Simulation summary

Within r2SCAN ΔSCF on r2SCAN+rVV10 geometries, an Al atom (bonded to 2 C and Cl, and to F of the surface) of intact adsorbed AlMe2Cl on F/a-SiO2 at 4.1 F atoms nm⁻² (coverage 0.69 per nm²) (remark: not checked against measurements; one small patch, and a learned potential made the glass; the surface is metastable, as it has a lower form; at best metastable, as a reacted form is lower) is found to have an Al 2p3/2 core-electron binding energy shift (ΔCEBE) relative to Al attached to 2 C and Cl in an isolated (CH3)2AlCl molecule of -0.85 eV, an initial-state term of the Al 2p3/2 core-level shift versus Al with 2 C and Cl neighbours in AlMe2Cl vapour of -0.10 eV and a final-state part of the Al 2p3/2 binding-energy shift vs. Al bonded to 2 C and Cl in gas-phase AlMe2Cl of -0.75 eV.